Computed values

orthorhombic MnLi5 (Cmmm)
functional: r²SCAN
remark: not the ground state; without LO-TO splitting
highest Γ-point phonon frequency: 369 cm^-1